Computed values

Ag₂HgSSe₃Sn in #8 by PBEsol+D3 (remark: doubtful: it includes the strain energy of another functional's geometry) -> ΔH_mix relative to Ag₂HgSnS₄ (I4̄2m) and Ag₂HgSnSe₄ (I4̄2m) -0.057 meV atom⁻¹